{"compound": "Ga5Al2As3Sb4", "space_group": "Imm2", "system": "neutral As-on-Sb antisite (next to 1 Al and 3 Ga), 28-atom cell, from the pure elements", "method": "DFT (LDA)", "remark": "doubtful: it includes the strain energy of another functional's geometry", "E_form [eV]": -0.3}
{"compound": "Rb2CdF4(001) surface", "space_group": "I4/mmm, no. 139", "system": "d_slab = 20.7 Å", "method": "DFT-PBEsol", "surface energy [J m⁻²]": 0.2}